First-principles data

With r2SCAN+rVV10, we obtain for the reaction Al-O + NH3 → Al-NH2 + H-O of one molecule with one Al-O bond in Al2SiO5 glass (in the reaction product formed at one typical 1.8 Å bond, where the attacked Al had 4 O ligands and the departing O bound 3 Al at 123° and 127° to that bond) (remark: a learned potential made the glass; other bonds change too; the attacked bond doesn't fully break) a Bader charge on Al at the site of attack of 2.51 e, a partial charge (Bader) on the leaving O of -1.57 e, a Bader charge q of the N from the incoming molecule of -1.70 e and a net Bader charge on the transferring H of 0.66 e.
With r2SCAN+rVV10, we obtain for the reaction Al-O + H2 → Al-H + H-O of one molecule with one Al-O bond in HfAl2O5 glass (in the reacted configuration of a chosen 1.79 Å Al–O bond whose attacked Al is bonded to 4 O and whose leaving O is bonded to 2 Al and 2 Hf at 107°, 109° and 110° to it) (remark: a learned potential made the glass; other bonds change too; the attacked bond doesn't fully break) a Bader charge on Al at the site of attack of 2.49 e, a partial charge (Bader) on the leaving O of -1.50 e, a q_Bader(attacking H of the molecule) of -0.68 e and a net Bader charge on the transferring H of 0.66 e.
Calculations on the reaction Al-O + HCl → Al-Cl + H-O of one molecule with one Al-O bond in amorphous Zr2Al2O7 (at one 2.08 Å bond picked as typical, with the attacked Al bonded to 5 O, and the leaving O to 2 Al and 2 Zr at angles of 91°, 94° and 109° to the bond, before the molecule comes) with r2SCAN+rVV10 (remark: a learned potential made the glass) yield a Bader charge on Al at the site of attack of 2.49 e and a partial charge (Bader) on the leaving O of -1.51 e.